First-principles data

formula  space group  method  real part ε1 of the complex permittivity for 633 nm light  absorptive part ε2 of the complex permittivity for 633 nm light
Y4ZnSe2  C2/m, No. 12  r²SCAN+rVV10  -0.53  11
YNi2Sb2  P4/nmm  r2SCAN meta-GGA  0.14  19
Ti2Pt9Au  P4/mmm  r2SCAN meta-GGA  -0.58  37
chromium disilicide (CrSi2)  I4/mmm, No. 139  r2SCAN meta-GGA  22  9.1